First-principles data

When SnPrKTeSe₂ (P3m1, No. 156) is calculated with r2SCAN+rVV10, the shear modulus G is 21 GPa and the Young's modulus is 52 GPa.
We ran DFT-HSE06 on LiSiAsO₅ (P321, No. 150) and found that its calculated E_g^dir is 4.47 eV.